Computed values

| crystal | space group | system | theory | result | experiment |
|---|---|---|---|---|---|
| WO2 | P63/mmc | - | rev-vdW-DF2 | cell parameter a 2.832 Å; lattice constant c 10.04 Å; mass per unit volume 10.28 g cm⁻³; average nearest-neighbor distance ⟨dNN⟩ 2.051 Å; mean layer spacing 5.020 Å | WO2 (MoO2 type, monoclinic, P21/c): density = 10.82 g/cm³ (X-ray) |
| ZnSiO₃ | Imm2 | chlorine at the oxygen position (site 4 of 4), sublattice concentration 1/18 | PBEsol | cell parameter a 2.805 Å; b-axis length 10.88 Å; lattice constant c 6.159 Å; mean distance between the dopant and its 3 nearest neighbours 2.121 Å; per-atom volume change ΔV/V0 7.237 % | - |